{"formula": "Sc3Mn2IrSn2Ge", "sg": "Pm", "xc": "PET-OMat-S (machine-learned potential)", "Hill shear modulus [GPa]": 44.65, "Young's modulus (Voigt–Reuss–Hill average) [GPa]": 113.8, "maximum zone-centre phonon frequency ω_max of the modelled cell [cm^-1]": 244.0, "alloy formation enthalpy from the Amm2 parent compounds Sc3Mn2IrGe3 and Sc3Mn2IrSn3 [meV/atom]": 15.21, "ν_VRH": 0.274, "longitudinal sound velocity vl (polycrystalline) [km/s]": 4.429}
{"formula": "trigonal RbCdIrCl6 (rubidium cadmium iridium chloride)", "sg": "#149", "xc": "PBEsol", "Hill shear modulus [GPa]": 7.43, "Young's modulus (Voigt–Reuss–Hill average) [GPa]": 19.63, "C11 [GPa]": 38.51, "C12 [GPa]": 20.02, "C13 [GPa]": 11.45}
{"formula": "orthorhombic Bi1 La1 O2 Te1", "sg": "#42", "xc": "MACE-MPA-0 (machine-learned potential)", "Hill shear modulus [GPa]": 22.63, "Young's modulus (Voigt–Reuss–Hill average) [GPa]": 61.70, "C11 [GPa]": 143.5, "C12 [GPa]": 54.25, "C13 [GPa]": 47.10, "C33 [GPa]": 102.8}
{"formula": "rhombohedral intermetallic NbCo2Ni", "sg": "#166", "xc": "r2SCAN", "remark": "doubtful", "Hill shear modulus [GPa]": 113.5, "Young's modulus (Voigt–Reuss–Hill average) [GPa]": 291.9, "C11 [GPa]": 397.5, "C12 [GPa]": 169.3, "C13 [GPa]": 132.5, "C33 [GPa]": 383.6}
{"formula": "cubic Ca6 F1 N1 Si2", "sg": "#225", "xc": "LDA", "Hill shear modulus [GPa]": 49.37, "Young's modulus (Voigt–Reuss–Hill average) [GPa]": 116.7, "C11 [GPa]": 131.9, "C12 [GPa]": 25.53, "C44 [GPa]": 46.99, "maximum zone-centre phonon frequency ω_max of the modelled cell [cm^-1]": 486.0}
{"formula": "orthorhombic ZrTa2C (zirconium tantalum carbide)", "sg": "#65", "xc": "SevenNet-l3i5 (machine-learned potential)", "Hill shear modulus [GPa]": 36.89, "Young's modulus (Voigt–Reuss–Hill average) [GPa]": 102.0, "ν_VRH": 0.383, "longitudinal sound velocity vl (polycrystalline) [km/s]": 4.108, "vt (polycrystal) [km/s]": 1.790, "Debye temperature from elastic constants [K]": 235.1}
{"formula": "Ca3La4", "sg": "I4/mmm", "xc": "MACE-MPA-0 (machine-learned potential)", "Hill shear modulus [GPa]": 15.65, "Young's modulus (Voigt–Reuss–Hill average) [GPa]": 38.41, "C11 [GPa]": 52.97, "C12 [GPa]": 2.96, "C13 [GPa]": 17.43, "C33 [GPa]": 30.87}
{"formula": "monoclinic ordered Sn0.8Ge0.2S0.8Se1.2", "sg": "#8", "xc": "PET-MAD-S 1.6+D3(BJ) (machine-learned potential)", "Hill shear modulus [GPa]": 18.90, "Young's modulus (Voigt–Reuss–Hill average) [GPa]": 48.59, "ν_VRH": 0.285}
{"formula": "CdHgOSe", "sg": "Pca21", "xc": "MACE-MPA-0 (machine-learned potential)", "Hill shear modulus [GPa]": 13.76, "Young's modulus (Voigt–Reuss–Hill average) [GPa]": 38.51, "ν_VRH": 0.399, "longitudinal sound velocity vl (polycrystalline) [km/s]": 3.305, "vt (polycrystal) [km/s]": 1.355, "Debye temperature from elastic constants [K]": 161.5}
{"formula": "orthorhombic RhPtGe2 (rhodium platinum germanide)", "sg": "#31", "xc": "PET-OMat-S (machine-learned potential)", "Hill shear modulus [GPa]": 61.08, "Young's modulus (Voigt–Reuss–Hill average) [GPa]": 161.8, "ν_VRH": 0.324, "longitudinal sound velocity vl (polycrystalline) [km/s]": 4.541, "vt (polycrystal) [km/s]": 2.316, "Debye temperature from elastic constants [K]": 305.6}
{"formula": "monoclinic ordered CsPbI2.25Br0.75", "sg": "#6", "xc": "PET-MAD-S 1.6 (machine-learned potential)", "Hill shear modulus [GPa]": 6.15, "Young's modulus (Voigt–Reuss–Hill average) [GPa]": 16.01, "maximum zone-centre phonon frequency ω_max of the modelled cell [cm^-1]": 122.6, "alloy formation enthalpy from the Pnma parent compounds CsPbBr3 and CsPbI3 [meV/atom]": 6.866, "ν_VRH": 0.301, "longitudinal sound velocity vl (polycrystalline) [km/s]": 2.052}
{"formula": "FePt4Zn", "sg": "P4/mmm", "xc": "MACE-MPA-0 (machine-learned potential)", "Hill shear modulus [GPa]": 77.11, "Young's modulus (Voigt–Reuss–Hill average) [GPa]": 206.7, "C11 [GPa]": 361.7, "C12 [GPa]": 108.7, "C13 [GPa]": 176.2, "C33 [GPa]": 295.8}
{"formula": "hexagonal LiBa2AgP2 (lithium barium silver phosphide)", "sg": "#187", "xc": "SevenNet-0+D3(BJ) (machine-learned potential)", "Hill shear modulus [GPa]": 23.44, "Young's modulus (Voigt–Reuss–Hill average) [GPa]": 61.40, "C11 [GPa]": 97.52, "C12 [GPa]": 40.18, "C13 [GPa]": 35.44, "C33 [GPa]": 72.74}
{"formula": "tetragonal intermetallic Pd4Au4Ag", "sg": "#139", "xc": "EAM (force field)", "Hill shear modulus [GPa]": 37.45, "Young's modulus (Voigt–Reuss–Hill average) [GPa]": 104.7, "C11 [GPa]": 233.0, "C12 [GPa]": 120.0, "C13 [GPa]": 155.9, "C33 [GPa]": 197.7}
{"formula": "monoclinic ordered Pt2AgSe0.5S2.5", "sg": "#8", "xc": "PET-OMat-S+D3(BJ) (machine-learned potential)", "Hill shear modulus [GPa]": 26.78, "Young's modulus (Voigt–Reuss–Hill average) [GPa]": 72.12, "maximum zone-centre phonon frequency ω_max of the modelled cell [cm^-1]": 350.4, "alloy formation enthalpy from the P-3m1 parent compounds Pt2AgSe3 and Pt2AgS3 [meV/atom]": 3.079, "ν_VRH": 0.347, "longitudinal sound velocity vl (polycrystalline) [km/s]": 3.488}
{"formula": "monoclinic ordered Sc3As2Se0.5S0.5", "sg": "#5", "xc": "PET-OMat-S (machine-learned potential)", "Hill shear modulus [GPa]": 54.01, "Young's modulus (Voigt–Reuss–Hill average) [GPa]": 133.8, "maximum zone-centre phonon frequency ω_max of the modelled cell [cm^-1]": 260.1, "alloy formation enthalpy from the C2/c parent compounds Sc3As2Se and Sc3As2S [meV/atom]": 0.550, "ν_VRH": 0.239, "longitudinal sound velocity vl (polycrystalline) [km/s]": 5.811}
{"formula": "orthorhombic La4 Pt1 Se1 Te2", "sg": "#74", "xc": "PET-MAD-S 1.6 (machine-learned potential)", "Hill shear modulus [GPa]": 26.25, "Young's modulus (Voigt–Reuss–Hill average) [GPa]": 68.52, "maximum zone-centre phonon frequency ω_max of the modelled cell [cm^-1]": 167.1, "ν_VRH": 0.305, "longitudinal sound velocity vl (polycrystalline) [km/s]": 3.607, "vt (polycrystal) [km/s]": 1.911}
{"formula": "monoclinic intermetallic TiCoNi4Al4", "sg": "#8", "xc": "SevenNet-l3i5 (machine-learned potential)", "Hill shear modulus [GPa]": 40.69, "Young's modulus (Voigt–Reuss–Hill average) [GPa]": 112.6, "ν_VRH": 0.384, "longitudinal sound velocity vl (polycrystalline) [km/s]": 5.926, "vt (polycrystal) [km/s]": 2.575, "Debye temperature from elastic constants [K]": 376.5}
{"formula": "orthorhombic Ag2 Al8 Cu2 Ni3 Pt1", "sg": "#42", "xc": "EAM (force field)", "Hill shear modulus [GPa]": 35.10, "Young's modulus (Voigt–Reuss–Hill average) [GPa]": 93.44, "maximum zone-centre phonon frequency ω_max of the modelled cell [cm^-1]": 305.8, "alloy formation enthalpy from the Pmm2 parent compounds Pt2AgCuAl4 and Ni2AgCuAl4 [meV/atom]": 8.255, "ν_VRH": 0.331, "longitudinal sound velocity vl (polycrystalline) [km/s]": 4.636}
{"formula": "Fe2PtCo6", "sg": "C2/m", "xc": "EAM (force field)", "Hill shear modulus [GPa]": 40.20, "Young's modulus (Voigt–Reuss–Hill average) [GPa]": 112.0, "maximum zone-centre phonon frequency ω_max of the modelled cell [cm^-1]": 299.1, "ν_VRH": 0.393, "longitudinal sound velocity vl (polycrystalline) [km/s]": 4.623, "vt (polycrystal) [km/s]": 1.944}
{"formula": "Mo2Al", "sg": "P-3m1", "xc": "EAM (force field)", "Hill shear modulus [GPa]": 58.70, "Young's modulus (Voigt–Reuss–Hill average) [GPa]": 155.2, "C11 [GPa]": 235.8, "C12 [GPa]": 108.4, "C13 [GPa]": 95.43, "C33 [GPa]": 235.4}
{"formula": "trigonal FrAgSnCl6 (francium silver tin chloride)", "sg": "#149", "xc": "PBEsol", "Hill shear modulus [GPa]": 4.19, "Young's modulus (Voigt–Reuss–Hill average) [GPa]": 11.48, "C11 [GPa]": 23.47, "C12 [GPa]": 15.27, "C13 [GPa]": 10.09, "C33 [GPa]": 17.29}
{"formula": "rhombohedral intermetallic V2WMo2", "sg": "#166", "xc": "MACE-MPA-0 (machine-learned potential)", "Hill shear modulus [GPa]": 93.26, "Young's modulus (Voigt–Reuss–Hill average) [GPa]": 252.0, "C11 [GPa]": 391.0, "C12 [GPa]": 207.0, "C13 [GPa]": 236.7, "C33 [GPa]": 397.9}
{"formula": "monoclinic Ba1 Li2 S1 Si1 Te3", "sg": "#8", "xc": "PET-OMat-S (machine-learned potential)", "Hill shear modulus [GPa]": 11.61, "Young's modulus (Voigt–Reuss–Hill average) [GPa]": 30.32, "maximum zone-centre phonon frequency ω_max of the modelled cell [cm^-1]": 477.4, "ν_VRH": 0.306, "longitudinal sound velocity vl (polycrystalline) [km/s]": 3.181, "vt (polycrystal) [km/s]": 1.682}